First-principles data

* monoclinic barium carbonate in No. 11: r2SCAN with spin–orbit coupling VB spin splitting 0.00 meV, valence-band spin-splitting strength α_v 0.00 eV Å, spin splitting of the conduction band 0.00 meV, conduction band spin splitting parameter α_c 0.00 eV Å
* C22H42Si2 in No. 2: r2SCAN with spin–orbit coupling VB spin splitting 0.00 meV, valence-band spin-splitting strength α_v 0.00 eV Å, spin splitting of the conduction band 0.00 meV, conduction band spin splitting parameter α_c 0.00 eV Å
* NASICON sodium titanium phosphate: r2SCAN with spin–orbit coupling VB spin splitting 0.00 meV, valence-band spin-splitting strength α_v 0.00 eV Å, spin splitting of the conduction band 0.00 meV, conduction band spin splitting parameter α_c 0.00 eV Å
* melilite-type Ba2CdGe2O7: r2SCAN with spin–orbit coupling VB spin splitting 0.00 meV, spin splitting of the conduction band 0.00 meV
* TlPbBiS3 in P21/m: r2SCAN with spin–orbit coupling VB spin splitting 0.00 meV, valence-band spin-splitting strength α_v 0.00 eV Å, spin splitting of the conduction band 0.00 meV, conduction band spin splitting parameter α_c 0.00 eV Å
* Li3Y3SnS8 in No. 166: r2SCAN with spin–orbit coupling VB spin splitting 0.00 meV, valence-band spin-splitting strength α_v 0.00 eV Å, spin splitting of the conduction band 0.00 meV, conduction band spin splitting parameter α_c 0.00 eV Å
* cesium zirconate in No. 63: r2SCAN with spin–orbit coupling VB spin splitting 0.00 meV, valence-band spin-splitting strength α_v 0.00 eV Å, spin splitting of the conduction band 0.00 meV, conduction band spin splitting parameter α_c 0.00 eV Å
* CH9Cl2N5 in No. 14: r2SCAN with spin–orbit coupling VB spin splitting 0.00 meV, valence-band spin-splitting strength α_v 0.00 eV Å, spin splitting of the conduction band 0.00 meV, conduction band spin splitting parameter α_c 0.00 eV Å
* YAgSe2 in P-421m: r2SCAN with spin–orbit coupling VB spin splitting 0.00 meV, valence-band spin-splitting strength α_v 0.09 eV Å, spin splitting of the conduction band 0.00 meV
* Mg2GeI6 in P-31m: r2SCAN with spin–orbit coupling VB spin splitting 0.00 meV, valence-band spin-splitting strength α_v 0.00 eV Å, spin splitting of the conduction band 0.00 meV, conduction band spin splitting parameter α_c 0.00 eV Å
* orthorhombic strontium zirconate in No. 62: r2SCAN with spin–orbit coupling VB spin splitting 0.00 meV, valence-band spin-splitting strength α_v 0.00 eV Å, spin splitting of the conduction band 0.00 meV, conduction band spin splitting parameter α_c 0.00 eV Å
* Li5AlS4 in No. 59: r2SCAN with spin–orbit coupling VB spin splitting 0.00 meV, valence-band spin-splitting strength α_v 0.00 eV Å, spin splitting of the conduction band 0.00 meV, conduction band spin splitting parameter α_c 0.00 eV Å
* K2SnI2Cl2 in C2/m: r2SCAN with spin–orbit coupling VB spin splitting 0.00 meV, valence-band spin-splitting strength α_v 0.00 eV Å, spin splitting of the conduction band 0.00 meV, conduction band spin splitting parameter α_c 0.00 eV Å
* Rb2MoO2F4 in No. 36: r2SCAN with spin–orbit coupling VB spin splitting 0.00 meV, spin splitting of the conduction band 6 meV
* Cs2ZnSnCl6 in No. 225: r2SCAN with spin–orbit coupling VB spin splitting 0.00 meV, valence-band spin-splitting strength α_v 0.00 eV Å, spin splitting of the conduction band 0.00 meV, conduction band spin splitting parameter α_c 0.00 eV Å
* C10H16O in No. 4: r2SCAN with spin–orbit coupling VB spin splitting 0.00 meV, spin splitting of the conduction band 0.00 meV
* Rb2Cd2Te2Se in C2/m: r2SCAN with spin–orbit coupling VB spin splitting 0.00 meV, valence-band spin-splitting strength α_v 0.00 eV Å, spin splitting of the conduction band 0.00 meV, conduction band spin splitting parameter α_c 0.00 eV Å
* La3GaSe6 in No. 36: r2SCAN with spin–orbit coupling VB spin splitting 11 meV, valence-band spin-splitting strength α_v 0.09 eV Å, spin splitting of the conduction band 0.00 meV
* Ca3Sn2S7 in No. 46: r2SCAN with spin–orbit coupling VB spin splitting 1 meV, spin splitting of the conduction band 5 meV
* potassium cyanate in No. 46: r2SCAN with spin–orbit coupling VB spin splitting 0.00 meV, spin splitting of the conduction band 0.00 meV
* YBiS3 in P21/m: r2SCAN with spin–orbit coupling VB spin splitting 0.00 meV, valence-band spin-splitting strength α_v 0.00 eV Å, spin splitting of the conduction band 0.00 meV, conduction band spin splitting parameter α_c 0.00 eV Å
* C12H19NO7 in P21: r2SCAN with spin–orbit coupling VB spin splitting 2 meV, spin splitting of the conduction band 0.00 meV
* LiAgTiF6 in P-31c: r2SCAN with spin–orbit coupling VB spin splitting 0.00 meV, valence-band spin-splitting strength α_v 0.00 eV Å, spin splitting of the conduction band 0.00 meV, conduction band spin splitting parameter α_c 0.00 eV Å
* Mg3Se2S in No. 9: r2SCAN with spin–orbit coupling VB spin splitting 0.00 meV, spin splitting of the conduction band 0.00 meV
* Cu2InAlSeS3 in No. 1: r2SCAN with spin–orbit coupling VB spin splitting 2 meV, valence-band spin-splitting strength α_v 0.06 eV Å, spin splitting of the conduction band 1 meV, conduction band spin splitting parameter α_c 0.12 eV Å
* tetragonal strontium bismuth tantalate: r2SCAN with spin–orbit coupling VB spin splitting 0.00 meV, valence-band spin-splitting strength α_v 0.00 eV Å, spin splitting of the conduction band 0.00 meV, conduction band spin splitting parameter α_c 0.00 eV Å
* Sr2CaAsN in No. 123: r2SCAN with spin–orbit coupling VB spin splitting 0.00 meV, valence-band spin-splitting strength α_v 0.00 eV Å, spin splitting of the conduction band 0.00 meV, conduction band spin splitting parameter α_c 0.00 eV Å
* o-silicon diphosphide in No. 62: r2SCAN with spin–orbit coupling VB spin splitting 0.00 meV, valence-band spin-splitting strength α_v 0.00 eV Å, spin splitting of the conduction band 0.00 meV, conduction band spin splitting parameter α_c 0.00 eV Å
* C16H24CaN6O10S4 in No. 2: r2SCAN with spin–orbit coupling VB spin splitting 0.00 meV, valence-band spin-splitting strength α_v 0.00 eV Å, spin splitting of the conduction band 0.00 meV, conduction band spin splitting parameter α_c 0.00 eV Å
* Ba6RhN2Br3 in No. 12: r2SCAN with spin–orbit coupling VB spin splitting 0.00 meV, valence-band spin-splitting strength α_v 0.00 eV Å, spin splitting of the conduction band 0.00 meV, conduction band spin splitting parameter α_c 0.00 eV Å
* Sr2H2Po in No. 139: r2SCAN with spin–orbit coupling VB spin splitting 0.00 meV, valence-band spin-splitting strength α_v 0.00 eV Å, spin splitting of the conduction band 0.00 meV, conduction band spin splitting parameter α_c 0.00 eV Å
* Tl2(OH)Br in No. 11: r2SCAN with spin–orbit coupling VB spin splitting 0.00 meV, valence-band spin-splitting strength α_v 0.00 eV Å, spin splitting of the conduction band 0.00 meV, conduction band spin splitting parameter α_c 0.00 eV Å